MgAg8Sn2 (C2/m, #12) by PET-OMat-S (machine-learned potential) -> ΔH_f -0.07 eV per atom
Sc2FeSiGe (C2/m, #12) by SevenNet-0 (machine-learned potential) -> ΔH_f -0.82 eV per atom
MgPbS2 (R-3m, #166) by r²SCAN -> ΔH_f -1.13 eV per atom
V2O3 (C2/m, #12) by r²SCAN -> ΔH_f -2.44 eV per atom [lab value: V2O3 (R-3c): formation enthalpy -290 kcal/mol (298 K)]
BiAsS3 (Pnma, #62) by LDA -> ΔH_f -0.32 eV per atom
AgTeCl6 (Fm-3m, #225) by r²SCAN -> ΔH_f -0.56 eV per atom
Cs2RuF2Br4 (I4/mmm, #139) by GGA-PBEsol -> ΔH_f -1.54 eV per atom
Rb2PdF6 (Fm-3m, #225) by r²SCAN -> ΔH_f -2.34 eV per atom
Co2Rh4Ni5 (P-1, #2) by MACE-MPA-0 (machine-learned potential) -> ΔH_f 0.04 eV per atom
TaPtSe5 (Cmcm), sheet, 1 layer by r²SCAN (remark: doubtful: it includes the strain energy of another functional's geometry) -> ΔH_f -0.59 eV per atom
PtPd3Te5Se3 (P1, #1) by rev-vdW-DF2 -> ΔH_f -0.30 eV per atom
In4Hf2SnO12 (P1) by WC (remark: doubtful: it includes the strain energy of another functional's geometry) -> ΔH_f -2.26 eV per atom
ZnAl2SiAs4 (I-42m, #121) by r²SCAN -> ΔH_f -0.45 eV per atom
Ti4Mn4Co4SnGe3 (P-43m, #215) by BLYP (remark: doubtful: it includes the strain energy of another functional's geometry) -> ΔH_f -0.21 eV per atom
Ba2Cu2CoO2SeS (Cmmm, #65) by GGA-PBEsol -> ΔH_f -1.34 eV per atom
K2MnI3Cl3 (Fmm2, #42) by HSE -> ΔH_f -1.23 eV per atom
Ca2PdAu (Fm-3m, #225) by GGA-PBEsol -> ΔH_f -0.69 eV per atom
MgCdZnSeS2 (C2) by LDA -> ΔH_f -0.94 eV per atom
Ru6Co6Cu3Ni (Fmm2, #42) by PET-OMat-S (machine-learned potential) -> ΔH_f 0.20 eV per atom
La4PdSeSO (P-1, #2) by r²SCAN (remark: doubtful: it includes the strain energy of another functional's geometry) -> ΔH_f -2.00 eV per atom
TiCoAgAl (P4mm, #99) by r²SCAN -> ΔH_f -0.22 eV per atom
V3Se4 (C2/m, #12) by SevenNet-l3i5 (machine-learned potential) (remark: not the ground state) -> ΔH_f -0.73 eV per atom
ordered Mg0.5Zn0.5S (Pnma, #62) by SevenNet-0 (machine-learned potential) -> ΔH_f -1.05 eV per atom
Au6Ag2Zn3 (C2/m, #12) by HSE (remark: doubtful: it includes the strain energy of another functional's geometry) -> ΔH_f -0.16 eV per atom
Zr2Ni2Sn (P42/mnm, #136) by vdW-DF (remark: doubtful: it includes the strain energy of another functional's geometry) -> ΔH_f -0.49 eV per atom
Sc6CuSe2 (P-62m, #189) by GGA-PBEsol -> ΔH_f -0.79 eV per atom
CeCo2Ge2 (I4/mmm, #139) by rMS-RPBEl (remark: doubtful: it includes the strain energy of another functional's geometry) -> ΔH_f -0.60 eV per atom
MgZn2Al2 (I4/mmm, #139) by PET-MAD-S 1.6 (machine-learned potential) -> ΔH_f -0.04 eV per atom
SrCa2Al (P4/mmm) by LDA -> ΔH_f -0.12 eV per atom
CuSnSb (P3m1, #156) by LDA (remark: doubtful: it includes the strain energy of another functional's geometry) -> ΔH_f 0.06 eV per atom
CaCu2Si (P63/mmc) by r²SCAN -> ΔH_f -0.34 eV per atom
Cd3HgSn2Si2P8 (C2) by r²SCAN -> ΔH_f -0.13 eV per atom